Calculated properties

CaPb3Ge2O8 (space group C2)
functional: DFT-HSE06
a-axis length: 6.971 Å
b: 9.843 Å
unit-cell parameter c: 6.964 Å
density: 7.151 g/cm³
average nearest-neighbour interatomic distance: 1.933 Å
lattice angle β of the conventional cell: 114.7 °

tetragonal Ni2Al3 (space group #139)
functional: AM05
E_form: -0.53 eV per atom
experiment: Ni2Al3 (P-3m1): formation enthalpy -67.5 kcal/mol (298 K)

tetragonal Pt4Ag3 (space group #139)
functional: SevenNet-l3i5 (machine-learned potential)
remark: without LO-TO splitting
highest optical phonon frequency at Γ: 158 cm-1

Ni5BiIn9 (space group P31m)
functional: DFT-PBEsol
mean atomic volume: 19.5 Å³/atom

tetragonal Zn5Se4Te (space group #139)
functional: DFT-HSE06
calculated E_g: 0.00 eV

orthorhombic Mn2Fe5Co (space group #44)
functional: DFT-PBEsol
E_form: -0.03 eV per atom

tetragonal TiMo4Ge3 (space group #139)
functional: DFT-PBEsol
remark: without LO-TO splitting
highest optical phonon frequency at Γ: 271 cm-1

hexagonal CaZnPH (space group #186)
functional: DFT (LDA)
CBM effective mass: 0.38 m_e

monoclinic Cu2WS5 (space group #12)
functional: DFT-r2SCAN
mean atomic volume: 21.6 Å³/atom

orthorhombic Ca3SiO (space group #74), uniaxial strain ε = +1% along [010]
functional: SOGGA
strain energy per atom: 0.669 meV atom⁻¹
σ (uniaxial, tension positive): 1.175 GPa

hexagonal Cr2MoVN4 (space group #187), (0001) biaxial strain, ε_∥ = -2.25%, ε_⊥ = 0
functional: DFT-r2SCAN
average nearest-neighbour interatomic distance: 2.027 Å
shortest Mo nearest-neighbour distance: 2.102 Å
maximum first-shell Mo–neighbour separation r_max: 2.102 Å

rhombohedral Sc4Ir2Zn (space group #166)
functional: PET-OMat-S (machine-learned potential)
E_form: -0.75 eV per atom